Computed values

Formula	Symmetry	Functional	Remark	Energy of mixing from Nb3Sn and Nb3Ga in the Pm-3n structure [meV/atom]
Nb6GaSn	Pm-3, cubic	r2SCAN	doubtful: the cell and its end members may not have kept one structure	16.56